* Sn3Ge3Se5Te (#8), Sb substitutional on Ge (next to 5 Se and 1 Te), 16.7% Sb-doped: DFT-PBEsol theoretical highest occupied to lowest unoccupied eigenvalue gap 0.000 eV
* Ca4CuNi3Si8 (#12): DFT-HSE06 electronic DOS in a window of about ±0.4 eV centered on the Fermi energy 0.238 states/eV per atom, ΔH_mix relative to CaNiSi2 (P63/mmc) and CaCuSi2 (P63/mmc) -6.569 meV atom⁻¹
* BaIr (#166), (11-20) face, film 6.5 angstroms in thickness: PET-OMat-S (machine-learned potential) surface formation energy 0.61 J m-2
* Ba3Se2Po (P-3m1), (10-10) surface, 16.4 Å film: DFT-HSE06 theoretical electronic band gap 1.85 eV
* Li4SnO4 (#63): mBEEF volume 10.4 Å^3/atom
* ordered Mg0.5Cd0.25Zn0.25Se (#156), (11-20) face, film 6.3 angstroms in thickness: r2SCAN+D3(BJ)-ATM (remark: doubtful: it includes the strain energy of another functional's geometry) surface formation energy 0.52 J m-2
* NiAs-type TiSe (P63/mmc), S substituting for Se, 1 in 18: DFT-PBEsol electronic DOS in a window of about ±0.4 eV centered on the Fermi energy 0.609 states/eV per atom
* PbB4O7 (Pmn21), Ga substituting for Pb, 1 in 4: r2SCAN50 theoretical max. energy gap near E_F 5.448 eV, theoretical highest occupied to lowest unoccupied eigenvalue gap 5.448 eV, net magnetic moment of the simulation cell (spin only) 1 μ_B, maximum local spin moment 0.267 μ_B